DFT results

CsLu2F7 in Cmmm, gap: own, wavelength: 165, thickness: 500 by r2SCAN with independent particles and r2SCAN's gap, where absorption reaches 1 per μm => absorption onset (α = 1 μm⁻¹) 7.24 eV
CsBr3 in Pnma, no spin by r2SCAN+rVV10 => V/N 37.9 Å^3/atom
hexagonal YAlO3 by DFT (r2SCAN) => theoretical Kane energy at the minimum direct band gap 1.49 eV
hexagonal Li2Th(CN2)3 in P63/mcm, No. 193 by DD-r2SCANH with spin-orbit coupling => theoretical energy band gap 5.40 eV